crystal & symmetry & case & method & remark & result \\
\hline
clean Mo(110) & - & C atom (bonded to 2 C and Co, and to Mo of the surface) of intact adsorbed dicobalt hexacarbonyl tert-butylacetylene, surface coverage 0.65 nm⁻² & r2SCAN on r2SCAN+rVV10 geometries & partly dissociated, with a bond stretched by over 18% & ground-state partial charge on C from Bader analysis -0.33 e; final-state Bader charge of C, including the core-hole charge -1.16 e; core-hole-induced increase in the adsorbate's Bader electron count (overestimates CT) 0.95 \\
amorphous In-Ga-Zn-O (In:Ga:Zn = 2:3:1) & - & Zn atom (bonded to 3 O and 1 H; to 4 O without the defect; 1.68 Å from the defect) at an O vacancy holding one H (charge +1; as H on metal; the missing O was bonded to 1 In, 1 Ga and 2 Zn; nearest metals Zn at 1.9 Å, Zn at 2.0 Å, Ga at 2.1 Å, In at 2.4 Å and In at 3.3 Å) & LAK on r2SCAN geometries & such values missed their lab check; a learned potential made the glass & ⁶⁷Zn C_Q 16.8 MHz \\
wz-ZnS with a cation-site Mg concentration of 16.7% & - & stress-free, Zn40Mg8S48 SQS supercell, one configuration & DFT (r2SCAN) & the same calculation in HSE06 missed its lab check & theoretical electronic band gap (counting any defect levels) 2.96 eV \\
NbAl3 (niobium trialuminide) & I4/mmm & Hf diffusion by exchange with a vacancy, on the Al sublattice, in a pair with one Al vacancy & PBEsol on r2SCAN geometries & the same calculation in r2SCAN missed its lab check; an upper bound & Q at fixed vacancy concentration 1.06 eV \\
hydroxylated α-cristobalite SiO2(101) (4.9 OH/nm², single silanols) & - & etch step (*O)SiF(CH3)2 + H2O(g) → *OH + SiF(CH3)2(OH)(g) (H2O breaking the last Si-O back bond), lateral cell size: 1.63 nm² & r2SCAN+rVV10 & charges from the smooth valence density & net Bader charge on the Si atom involved in the reaction at the transition state 2.99 e; net Bader charge on the H atom involved in the reaction at the transition state 0.67 e \\
hexagonal lanthanum sesquioxide & P-3m1 & Y atom occupying a La lattice site, charge -1, spin 1/2, about Cs symmetry, nucleus: La with 7 O at 2.32 to 2.75 Å, 3.87 Å from the atom with the most spin & hybrid DFT (HSE06) & hardly checked against measurements for such a metal; the defect's images may have set the spin's place; the orbital term is left out, and may be large; the isotropic part lacks core polarization & principal ¹³⁹La hyperfine coupling of smallest magnitude 14.1 MHz; intermediate-magnitude principal value of the ¹³⁹La hyperfine tensor 14.5 MHz; principal ¹³⁹La hyperfine coupling of largest magnitude 15.4 MHz \\
HfN (hafnium(III) nitride) & Fm-3m & under [110] uniaxial tensile stress & DFT (r2SCAN) & past the first instability in r2SCAN & minimum eigenvalue of the acoustic tensor at 20% tensile strain 12.9 GPa; minimum eigenvalue of the acoustic tensor at 22.5% tensile strain -2.4 GPa \\
NbN & P-6m2 & Zn on Nb's site, rich limits set by the pure elements or spontaneous vacancies, ignoring other compounds & PBEsol on r2SCAN geometries & not checked against measurements & Zn impurity formation energy in the Nb-rich limit, referenced to bulk Zn 4.06 eV; Zn impurity formation energy in the N-rich limit, referenced to bulk Zn 1.40 eV \\
GaN (gallium mononitride) & - & W atom occupying a Ga lattice site, charge +1, spin 1, about C3v symmetry, nucleus: N with 4 Ga at 1.93 to 1.96 Å, 4.48 Å from the atom with the most spin, mean of 6 alike & r2SCAN on HSE06 geometries & in a test radical the isotropic part was over 25% off the all-electron value & ¹⁴N isotropic hyperfine coupling constant 0.81 MHz; nitrogen-14 anisotropic hyperfine parameter (A∥ − a)/2 0.11 MHz \\
HfZrO4 & Pc & N on O's site, on the O site with 2 Hf + 1 Zr neighbours at a mean 2.11 Å, net spin 0 μB at charge +1 and 1 μB at charge 0 & DD-r2SCAN & a lower electronic state was found; one charge is never the lowest (negative U); such values missed their lab check & E(q = +1, Req of q = 0) − E(q = +1, Req of q = +1) 2.16 eV \\
reaction SiH3CH3* → CH3* + SiH3* on Si-terminated NbSi2(10-12) precovered with 7.8 CH3 per nm² & - & periodic surface cell of 1.53 square nanometres & harmonic transition-state theory on r2SCAN+rVV10//rev-vdW-DF2 & the same calculation in rev-vdW-DF2 missed its lab check on clean surfaces' barriers; the surface itself rearranges; the layer rearranges into a higher form than its reference, and a lower one may exist; the barrier may be far too high, as the path may not begin at the reactant's lowest pose; may include a further rebuilding of the surface; only an estimate, as no saddle converged & log10(k_rev/s⁻¹) at 300 °C, per site at unit coverages 5.2 \\
N substituting for O, with H added, near the a-Al2O3/a-InGa3Zn2O8 interface & - & 2.5 angstroms inside the InGa3Zn2O8 (amorphous) from interface 1 & TASK & one site in one model; a metastable level in HSE06; the passivant doesn't stay bonded at the defect; includes a wider rearrangement of the stack; an unsure charge correction; the same calculation in HSE06 missed its lab check & Fermi level above the amorphous InGa3Zn2O8 VBM at which charge states +5 and +4 have equal formation energy 1.22 eV; Fermi level above the amorphous InGa3Zn2O8 VBM at which charge states +3 and +2 have equal formation energy 1.61 eV; Fermi level above the amorphous InGa3Zn2O8 VBM at which charge states +2 and +1 have equal formation energy 1.40 eV \\
monoclinic hafnium(IV) oxide & P21/c & Ta–H defect pair (Ta(Hf)–H(i)), spin state with total moment 1 μB for defect charge -1 and 2 μB for defect charge -2, metastable form of the defect at charge -1 & DD-r2SCAN & the pair isn't bound at some charges; such values missed their lab check & E(q = -1, Req of q = -2) − E(q = -1, Req of q = -1) 0.94 eV; Huang–Rhys factor for lattice relaxation after the charge-state change -2 → -1, evaluated in charge state -1 19; effective phonon frequency ħΩ for charge state -1 in the -1/-2 configuration coordinate diagram 42 meV; E(q = -2, Req of q = -1) − E(q = -2, Req of q = -2) 0.86 eV; Huang–Rhys factor for lattice relaxation after the charge-state change -1 → -2, evaluated in charge state -2 18; effective phonon frequency ħΩ for charge state -2 in the -1/-2 configuration coordinate diagram 39 meV \\
gaseous HfCp(NMe2)3 & - & name: (cyclopentadienyl)tris(dimethylamido)hafnium & binary-encounter-Bethe (BEB) theory on G0W0 levels//ωB97X-D3(BJ) & not checked against measurements & total electron impact ionisation cross-section at 50 eV 42.2 Å²; total electron impact ionisation cross-section at 70 eV 44.2 Å²; total electron impact ionisation cross-section at 100 eV 42.7 Å²; total electron impact ionisation cross-section at 200 eV 33.6 Å²; total electron impact ionisation cross-section at 500 eV 19.5 Å²; total electron impact ionisation cross-section at 1000 eV 11.8 Å² \\
amorphous In-Ga oxide (In:Ga = 1:1) & - & O atom (bonded to 3 In and 1 Ga; 3.61 Å from the defect) at an O vacancy holding one H (charge +1; as H on metal; the missing O was bonded to 2 In and 2 Ga; nearest metals Ga at 1.6 Å, In at 2.2 Å, In at 2.3 Å, Ga at 2.6 Å and Ga at 3.6 Å) & DFT (r2SCAN) & such values missed their lab check; a learned potential made the glass & NQCC C_Q for ¹⁷O -4.00 MHz; electric field gradient asymmetry parameter 0.41 \\
amorphous Ga-Zn-O with Ga:Zn = 1:1 & - & O atom (bonded to 1 Ga and 2 Zn at 1.78 to 1.96 Å), undefected host, quenched structure no. 4 & r2SCAN with semicore states & such values missed their lab check; a learned potential made the glass & NQCC C_Q for ¹⁷O 4.31 MHz \\